Simulation summary

r²SCAN+rVV10 predicts that IrTl₃Cl₆ (P2₁/c) has an Ir–Cl nearest-neighbor distance of 2.35 Å and a Tl–Cl nearest-neighbor distance of 3.06 Å.
r2SCAN predicts that SrAl2Si2O8 (P-3c1) has a Si–O nearest-neighbor distance of 1.59 Å, an Al–O nearest-neighbor distance of 1.70 Å and a Sr–O nearest-neighbor distance of 2.60 Å.
r2SCAN predicts that In₄Pt₅Pd₄ (I4/m) has a Pd–In nearest-neighbor distance of 2.72 Å and a Pt–In nearest-neighbor distance of 2.76 Å.
r²SCAN+rVV10 predicts that Si₂H₆Se (P4₃2₁2) has a Si–H nearest-neighbor distance of 1.48 Å and a Si–Se nearest-neighbor distance of 2.29 Å.